First-principles data

Formula	System	Functional	Remark	Result
atomic F on the Si/Ti-terminated C54-TiSi2(131) surface	axes chosen so that a < b < c, 1.4 fluorine atoms per square nanometre, energetically most favourable site	RPBE on rescaled rev-vdW-DF2 geometries	the same calculation in rev-vdW-DF2 missed its lab check on pure metals	F adsorption energy, reference gaseous HF minus one-half H₂, negative = exothermic -1.83 eV
atomic H on the N-terminated ε-TaN(10-11) surface	1.2 H atoms per nm², energetically preferred site	r2SCAN+rVV10 on rescaled rev-vdW-DF2 geometries	the same calculation in rev-vdW-DF2 missed its lab check on pure metals	hydrogen adsorption energy E_ads referenced to gas-phase 1/2 H₂ (negative values are exothermic) -1.02 eV
one HF molecule on free-standing monolayer h-BN with a triangular 16-atom hole (ten B and six N) whose 12 rim atoms are replaced by O	after relaxation the defect differs on its two sides, one called upper	RPBE-D3(0) on r2SCAN+rVV10 geometries	r2SCAN+rVV10 missed its lab check on the few such cases measured	adsorption energy in the physisorption well on the upper side, negative if bound -0.360 eV; adsorption energy (in its physisorption well on the way out below, negative if bound) -0.290 eV
atomic C on the Si-terminated ZrSi2(021) surface	axes c < a < b, 1.6 C atoms/nm², most stable site	RPBE on rescaled rev-vdW-DF2 geometries	the same calculation in rev-vdW-DF2 missed its lab check on pure metals	C adatom binding energy (gas reference: CH₄ − 2 H₂, exothermic negative) 1.80 eV
one He atom on free-standing graphene with a 16-atom hole (four rings, fused as in pyrene) whose 10 rim atoms are replaced by O	-	HSE06-D3(BJ) on r2SCAN+rVV10 geometries	r2SCAN+rVV10 missed its lab check on the few such cases measured	physisorption binding energy E_b (negative for a bound state) -0.015 eV
clean InAs (111)B substrate with the (2×2) surface structure	reaction GaCH3(g) → GaCH3* (adsorption of a growth species), 1.92 nm² slab cell	HSE06-D3(BJ)//r2SCAN+rVV10	not checked against measurements; includes a rearrangement of the surface	adsorption energy E_ads (negative if bound) -2.00 eV
single O₂ molecule on free-standing 1H-MoS₂ monolayer with a nearest top-bottom pair of S vacancies	-	HSE06-D3(BJ) on r2SCAN+rVV10 geometries	r2SCAN+rVV10 missed its lab check on the few such cases measured; the molecule can also react with the sheet	physisorption binding energy E_b (negative for a bound state) -0.151 eV